Simulation summary

Q: What does ωB97M-V with measured sublimation enthalpies give for the reaction MoO2(acac)2(g) + 7 CH3OH(g) → Mo(s) + 13/2 CO2(g) + 21/2 CH4(g) (acac: acetylacetonate) (remark: this method missed its lab check)?
A: The reaction enthalpy ΔH at T = 298 K is -7.62 eV.

Task: estimate the CCSD(T) with measured sublimation enthalpies result for the reaction W(C6H6)2(g) + 12/17 (CH3)3CNH2(g) → W(s) + 42/17 chd(g) + 6/17 N2(g) (chd: 1,3-cyclohexadiene).
Answer: reaction enthalpy ΔH at T = 298 K -0.35 eV

Task: estimate the ωB97M-V with measured sublimation enthalpies result for the reaction Co(iPr-amd)2(g) + 8 O3(g) → Co(s) + 12 CO2(g) + 4 HCN(g) + 15 H2(g) (iPr-amd: N,N'-diisopropylacetamidinate) (remark: this method missed its lab check).
Answer: reaction enthalpy ΔH at T = 298 K -55.41 eV

Task: estimate the ωB97M(2) with measured sublimation enthalpies and rev-vdW-DF2's formation energy of the solid result for the reaction WOCl4(g) + 3 SiH3N(CH3)2(g) → WSi2(s) + SiCl4(g) + 2 CH3NCH2(g) + HCN(g) + CO(g) + 8 H2(g) (remark: the same calculation in ωB97M-V missed its lab check).
Answer: reaction enthalpy ΔH at T = 298 K 2.70 eV

Task: estimate the ωB97M(2) with measured sublimation enthalpies and rev-vdW-DF2's formation energy of the solid result for the reaction Cu(acac)2(g) + 6 Al(CH3)2Cl(g) → CuAl(s) + 2 Al(acac)(CH3)2(g) + 3 Al(CH3)Cl2(g) + 5 CH3(g) (acac: acetylacetonate) (remark: the same calculation in ωB97M-V missed its lab check).
Answer: reaction enthalpy ΔH at T = 298 K 3.69 eV

Q: What does CCSD(T) with measured sublimation enthalpies and rev-vdW-DF2's formation energy of the solid give for the 1:3 reaction of gaseous MoBr₄ and SiH₃CH₃ yielding one formula unit of solid MoSi₂ plus SiBr₄(g), 3 H₂(g) and 3 CH₄(g)?
A: The reaction enthalpy ΔH at T = 298 K is -5.68 eV.

Q: What does CCSD(T) with measured sublimation enthalpies and rev-vdW-DF2's formation energy of the solid give for the reaction TiCpCl3(g) + 1/2 Si2Cl6(g) + 7/2 H2(g) → TiSi(s) + CpH(g) + 6 HCl(g)?
A: The reaction enthalpy ΔH at T = 298 K is 5.05 eV.

Q: What does ωB97M(2) with measured sublimation enthalpies and rev-vdW-DF2's formation energy of the solid give for the reaction Ni(iPr-amd)2(g) + 3 AlH3(N(CH3)3)(g) → NiAl3(s) + 2 CH3CH(CH3)NC(CH3)NC(CH3)CH3(g) + 3 N(CH3)3(g) + 11/2 H2(g) (iPr-amd: N,N'-diisopropylacetamidinate) (remark: the same calculation in ωB97M-V missed its lab check)?
A: The reaction enthalpy ΔH at T = 298 K is -0.24 eV.